Computed values

compound	space group	system	theory	remark	result	lab value
Co$_2$CuAs$_2$O$_8$	P$\bar{1}$, No. 2	phosphorus-for-arsenic substitution ($\mathrm{P_{As}}$), 1 in every 8 substituted	HSE06	-	calculated gap between filled and empty levels 2.826 eV; net spin moment of the cell 28 μB; largest spin moment on one atom 2.676 μB	-
GaIn$_4$As$_2$Sb$_3$	Imm2, No. 44	(100) surface plane, 8.9-Å-thick slab	HSE06	-	calculated smallest direct gap 1.225 eV	-
Cd2GeAs4	Pnma	-	r2SCAN+rVV10	-	calculated widest gap near the Fermi level 0.442 eV; calculated gap between filled and empty levels 0.442 eV	-
Sn$_3$Zr$_5$Si	P6$_3$/mcm, No. 193	antimony-for-tin substitution ($\mathrm{Sb_{Sn}}$), 1 in every 12 substituted	HSE06	-	density of states within about 0.4 eV of the Fermi level 0.434 states/eV per atom	-
Au$_3$BaGe	I4mm, No. 107	(100) surface plane, 11.9-Å-thick slab	AM05	doubtful: it includes the strain energy of another functional's geometry	surface energy 0.9 J/m2	-
MgZnGa2Al2O8	Imm2	neutral O vacancy (next to 2 Al, 1 Ga and 1 Mg), 28-atom cell	r²SCAN	-	mean outward shift of the defect site's first shell of neighbours -0.053 Å; largest shift of a host atom 0.456 Å	-
wurtzite indium(III) nitride	P6$_3$mc, No. 186	-	HSE06	-	calculated widest gap near the Fermi level 0.692 eV; calculated gap between filled and empty levels 0.692 eV	band gap 0.7 eV (300 K, direct)
Al$_{10}$Ni$_2$ScHf	I4/mmm, No. 139	-	r²SCAN	-	density of states within about 0.4 eV of the Fermi level 0.318 states/eV per atom	-
MgPb2Sn2Se5	Imm2	neutral Se vacancy (next to 4 Pb and 2 Sn), 30-atom cell	HSE06	-	calculated widest gap near the Fermi level 0.655 eV; calculated gap between filled and empty levels 0.655 eV	-
cotunnite-type zirconium oxide	-	-	r2SCANh	-	onset of strong absorption (10 per μm) 5.820 eV; reflectance at 589 nm 16.11 %; refractive index at 589 nm 2.341; extinction coefficient at 589 nm 0.000; refractive index at 193 nm 3.335; extinction coefficient at 193 nm 0.498	ZrO2 (cubic, Fm-3m): refractive index 2.166 (single crystal, at 550 nm, bulk material)
Pd4Ni2Ge2Si	Amm2	neutral Si vacancy, 36-atom cell	HSE06	-	density of states within about 0.4 eV of the Fermi level 0.270 states/eV per atom	-
V$_2$NiF$_{12}$	P$\bar{1}$, No. 2	-	r2SCAN+rVV10	-	largest spin moment on one atom 1.754 μB	-